Simulation summary

compound  case  functional  remark  segregation energy from its most stable form, which pushes one Ni off its site into an interstice, in bulk NiSi (negative if bound) (most stable site) [eV]
interstitial O at the coincidence interface of Pnma NiSi(010) with two sheets of graphene  1.13 nm² per solute atom, 4:21 coincidence of surface unit cells, 12.6° in-plane rotation, strain in graphene of 2.4% and 1%  r2SCAN+rVV10  not checked against measurements; an idealized interface, with no sites tried inside the graphene  -3.52